Computed values

crystal, system, functional, remark, result
clean GaN(0001)-(2×2) with Ga adatoms, "reaction B(C2H5)3(g) → B(C2H5)2* + C2H5* (dissociative adsorption; B(C2H5)2 goes to the Ga adatom and C2H5 to the Ga rest atom) at an adatom and the nearest rest atom (bare Ga and bare Ga), 1.05 nm² slab cell", r²SCAN+rVV10, -, Bader charge on the reacting B atom in the transition state 1.15 e; Bader charge on the reacting C atom in the transition state -0.61 e
(101) surface of α-cristobalite SiO2 with 4.9 Q³ silanols per nm², "reaction O-BBr2* + H2O → O-BBr(OH)* + HBr (co-reactant's ligand exchange; following O-H* + BBr3 → O-BBr2* + HBr; the grafted B is bonded to one O of the surface), periodic cell with a 1.63 nm² cross section", r²SCAN+rVV10, charges from the smooth valence density, net Bader charge of the reacting B at the TS 2.13 e; net Bader charge of the reacting Br at the TS -0.60 e